Simulation summary

| Formula | Symmetry | Functional | Result |
|---|---|---|---|
| Ga2Fe5Mn5 | C2/m | r2SCAN | dNN(Mn–Ga) 2.54 Å; closest Fe–Fe contact distance 2.55 Å; closest Mn–Mn contact distance 2.59 Å; dNN(Mn–Fe) 2.60 Å |
| AlAs3S5Cl4 | P21/m | r2SCAN+rVV10 | aluminum 3p occupation number per atom 1.5; arsenic 4s occupation number per atom 1.8; normalized first moment of the occupied As 4s projected density of states about the VBM -9.80 eV; arsenic 4p occupation number per atom 2.7; sulfur 3p occupation number per atom 4.3; chlorine 3p occupation number per atom 5.5 |
| Ni4CuSb | C2/m | r2SCAN | reflectance at a wavelength of 450 nm 50 %; reflectance at a wavelength of 550 nm 52 %; reflectance at a wavelength of 633 nm 56 %; reflectance at a wavelength of 650 nm 58 % |
| pyrite-type PdS2 | Pa-3 | r2SCAN | CIE L* 61; CIE a* -5; b* coordinate in CIELAB colour space -8; C* 10 |
| Ba3Zn2B3O9F | Pnma | r2SCAN + SOC | valence-band spin splitting Δv 0.00 meV; linear spin-splitting coefficient for holes 0.00 eV Å; SOC-induced conduction-band spin splitting 0.00 meV; linear spin-splitting coefficient of the conduction band 0.00 eV Å |
| TaMnMg2O6 | P21/m | r2SCAN+U | density of states effective mass for electrons 2.6 m_e; effective density of states in the conduction band at room temperature 1.1e+20 cm^-3; ΔE to next CB (same spin) 0.98 eV; hole effective mass 4.5 m_e; hole density-of-states effective mass 4.4 m_e; NV (300 K) 2.3e+20 cm^-3 |
| Ba3MgGe2O8 | P-3 | r2SCAN shifted to the HSE06 gap | n∞ 1.82; optical dielectric constant 3.32; index of refraction n for 589 nm light 1.85; birefringence in the long-wavelength limit 0.032; refractive-index anisotropy at 589 nm 0.034; Vd 49 |
| Ir2MgY3 | P4/mmm | r2SCAN | stiffness coefficient c11 117 GPa; stiffness coefficient c12 93.4 GPa; stiffness coefficient c13 57.2 GPa; stiffness coefficient c33 72.8 GPa; stiffness coefficient c44 46.4 GPa; stiffness coefficient c66 38.0 GPa |